Computed values

* Rb2LiCuO2 [I4/mmm]: HSE06 calculated band gap 2.89 eV
* CrSi2O6 [C2]: r²SCAN+U (remark: the magnetic order is undecided) largest atomic moment 1.58 μB, magnetisation 0.20 T, lead of parallel spins over the best other order 0.0 meV per magnetic atom